First-principles data

Al2Bi3Te3Br9 (Cm, no. 8), orbitals: Al Bi Br Te by r2SCAN+D4 → relative Bi-p weight at the conduction band edge of the isolated layer 68 %, relative Br-s weight at the conduction band edge of the isolated layer 3 %, relative Br-p weight at the conduction band edge of the isolated layer 6 %, relative Te-s weight at the conduction band edge of the isolated layer 9 %, relative Te-p weight at the conduction band edge of the isolated layer 9 %